## AlAs [F-43m], slip by 1/2[1-10] on (111), shuffle set, εxx = εyy = +2% with x and y in the slip plane
r²SCAN results
remark: not checked against measurements
unstable SFE with both in-plane and out-of-plane relaxation: 1203 mJ/m²
fractional slip displacement at the energy maximum, with lateral as well as normal relaxation: 0.5

## Ag [Fm-3m], slip by 1/2[1-10] on (111)
LDA on r2SCAN geometries results
remark: not checked against measurements
unstable SFE with both in-plane and out-of-plane relaxation: 131 mJ/m²

## InP [F-43m], slip by 1/2[1-10] on (111), in the shuffle set, with 10×10²⁰ free electrons per cm³
LDA on r2SCAN geometries results
remark: not checked against measurements
unstable stacking energy, atoms relaxed only perpendicular to the fault plane: 696 mJ/m²

## Ni₂Si [Pnma], slip by [010] on (001), glide-plane interlayer distance 0.61 Å, b the shortest and c the longest cell axis
PBEsol on r2SCAN geometries results
remark: not checked against measurements
unstable SFE with both in-plane and out-of-plane relaxation: 1775 mJ/m²

## Pd [Fm-3m], slip by 1/6[11-2] on (111), under 2% tensile biaxial strain in the plane
LDA on r2SCAN geometries results
remark: not checked against measurements
unstable stacking energy, atoms relaxed only perpendicular to the fault plane: 311 mJ/m²
GSFE at full slip (normal relaxation only): 200 mJ/m²

## CdS [P63mc], slip by 1/3[-12-10] on (10-10), between atomic planes 2.35 Å apart, under 2% tensile biaxial strain in the plane
r²SCAN results
remark: not checked against measurements
unstable stacking energy, atoms relaxed only perpendicular to the fault plane: 644 mJ/m²
fractional slip displacement at the energy maximum, relaxed only along the plane normal: 0.5
maximum restoring stress, relaxation along the plane normal only: 5.17 GPa

## GaSb [F-43m], slip by 1/2[1-10] on (110)
LDA on r2SCAN geometries results
remark: not checked against measurements
unstable stacking energy, atoms relaxed only perpendicular to the fault plane: 1118 mJ/m²

## CdTe [F-43m], slip by 1/2[1-10] on (110)
r²SCAN results
remark: not checked against measurements
unstable SFE with both in-plane and out-of-plane relaxation: 471 mJ/m²
fractional slip displacement at the energy maximum, with lateral as well as normal relaxation: 0.5

## RuGa [Pm-3m], slip by 1/2[1-11] on (110)
RPBE on r2SCAN geometries results
remark: not checked against measurements
unstable stacking energy, atoms relaxed only perpendicular to the fault plane: 702 mJ/m²
GSFE at full slip (normal relaxation only): 542 mJ/m²

## Re [P6₃/mmc], slip by 1/3[-12-10] on (10-10), 3% compressive strain normal to the plane, including the work done against the constant normal stress
r²SCAN results
remark: not checked against measurements
unstable stacking energy, atoms relaxed only perpendicular to the fault plane: 1393 mJ/m²
fractional slip displacement at the energy maximum, relaxed only along the plane normal: 0.5
maximum restoring stress, relaxation along the plane normal only: 20.86 GPa

## WC [P-6m2], slip by 1/3[2-1-10] on (01-10)
PBEsol on r2SCAN geometries results
remark: not checked against measurements
unstable stacking energy, atoms relaxed only perpendicular to the fault plane: 4916 mJ/m²

## InN [P6₃mc], slip by 1/3[-1-123] on (11-22), glide plane in the 1.14 Å interlayer gap
LDA on r2SCAN geometries results
remark: not checked against measurements
unstable stacking energy, atoms relaxed only perpendicular to the fault plane: 2324 mJ/m²

## BN [P63mc], slip by 1/3[-1-123] on (11-22), between atomic planes 0.82 Å apart
PBEsol on r2SCAN geometries results
remark: not checked against measurements
unstable SFE with both in-plane and out-of-plane relaxation: 6561 mJ/m²

## Ta [Im-3m], slip by 1/2[1-11] on (110)
RPBE on r2SCAN geometries results
remark: not checked against measurements
unstable stacking energy, atoms relaxed only perpendicular to the fault plane: 695 mJ/m²

## Y [P6₃/mmc], slip by 1/3[-12-10] on (10-10)
RPBE on r2SCAN geometries results
remark: not checked against measurements
unstable stacking energy, atoms relaxed only perpendicular to the fault plane: 187 mJ/m²

## SiC [P6₃mc], slip by 1/3[1-100] on (0001), glide set of the 6H polytype, 3% tension perpendicular to the slip plane, energies including the work done against the constant applied stress
PBEsol on r2SCAN geometries results
remark: not checked against measurements
unstable stacking energy, atoms relaxed only perpendicular to the fault plane: 2760 mJ/m²
GSFE at full slip (normal relaxation only): 2.8 mJ/m²